Calculated properties

Calculations on ZnNiCoO$_4$ (Imma, No. 74) with PBEsol yield a near-Fermi-level density of states (DOS, window half-width ≈ 0.4 eV) of 0.358 states/eV per atom, a degree of spin polarisation around E$_F$ of 64.36 % and a maximum local spin moment of 0.796 μB. Calculations on Ti$_7$Ag (Fm$\bar{3}$m, No. 225) with r2SCAN yield a formation energy from the elements of 0.12 eV/atom.